Calculated properties

Q: What does r2SCAN meta-GGA give for SrMnCoGe₂ [No. 129]?
A: The calculated E_gap is 0.00 eV.

Q: What does HSE06 hybrid DFT give for CaSO₄ [No. 141]?
A: The calculated E_gap is 7.99 eV.

Q: What does r2SCAN meta-GGA give for BaMo₃O₃N₂ [No. 53]?
A: The calculated E_gap is 0.00 eV.

Task: estimate the evGW0 result for NaHSO₄ [No. 1].
Answer: calculated E_gap 9.70 eV

Task: estimate the HSE06 hybrid DFT result for BiSc₄O₄Br [No. 74].
Answer: calculated E_gap 1.19 eV

Task: estimate the GGA-PBE result for NH₄Br [No. 129].
Answer: calculated E_gap 4.26 eV

Q: What does r2SCAN meta-GGA give for TaVAl [Cmcm]?
A: The calculated E_gap is 0.00 eV.

Task: estimate the HSE06 hybrid DFT result for LiCuRu₂O₆ [No. 71].
Answer: calculated E_gap 0.00 eV